{"compound": "rhombohedral Sc3HfRu8", "space_group": "R3m", "method": "PET-OMat-S (machine-learned potential)", "softest optical mode frequency at q = 0 (negative if unstable) [1/cm]": 71.14}
{"compound": "trigonal ZrTiSe2S2", "space_group": "P3m1", "method": "PBE+D3(BJ)", "volume [Å^3/atom]": 21.1}
{"compound": "trigonal LiCaGaAs2", "space_group": "P3m1", "method": "PBEsol", "remark": "doubtful", "c44 [GPa]": 34.47, "νH": 0.243, "longitudinal sound velocity vl (polycrystalline) [km/s]": 4.696, "transverse acoustic velocity vT in polycrystalline form [km/s]": 2.735, "θD from elastic constants [K]": 328.2}
{"compound": "tetragonal HfZrCN", "space_group": "P4/mmm", "system": "under 4.5 GPa pressure", "method": "PBE", "remark": "without LO-TO splitting", "highest Γ-point phonon frequency [1/cm]": 553}
{"compound": "PbCdSeTe", "space_group": "Pmm2", "method": "PBE", "unit cell dimension a [Å]": 4.573, "lattice parameter b [Å]": 4.919, "unit-cell parameter c [Å]": 6.842, "density [g/cm³]": 5.678, "average nearest-neighbor distance [Å]": 2.829}
{"compound": "Si2GeO6", "space_group": "C222", "system": "+2% biaxial strain in the (001) plane", "method": "PBE", "unit cell dimension a [Å]": 5.270, "lattice parameter b [Å]": 9.285, "unit-cell parameter c [Å]": 5.555, "density [g/cm³]": 2.746, "average nearest-neighbor distance [Å]": 1.643, "minimum first-shell distance around Si [Å]": 1.627}
{"compound": "trigonal ordered Mg0.25Zn0.75O", "space_group": "P3m1", "system": "(11-20) in-plane biaxial strain of +1.2%", "method": "optB88-vdW", "ΔE vs. the undeformed cell [meV atom⁻¹]": 1.892, "average in-plane stress (tensile positive) [GPa]": 2.168}
{"compound": "In3PAs2", "space_group": "P3m1", "method": "PBE", "bulk elastic modulus [GPa]": 52}
{"compound": "monoclinic Ti2Ta3C5", "space_group": "C2/m", "method": "PBE", "enthalpy of formation [eV/atom]": -0.81}
{"compound": "monoclinic ordered Ge0.5Si2.5N4", "space_group": "Pm", "method": "PBE", "remark": "doubtful: it includes the strain energy of another functional's geometry", "enthalpy of formation [eV/atom]": -0.90}
{"compound": "tetragonal FePt2Ni", "space_group": "P4/mmm", "method": "EAM (force field)", "volume [Å^3/atom]": 12.7}
{"compound": "EuBi2Ta2O9", "space_group": "Aea2", "method": "PBE+U", "unit cell dimension a [Å]": 5.591, "lattice parameter b [Å]": 25.60, "unit-cell parameter c [Å]": 5.623}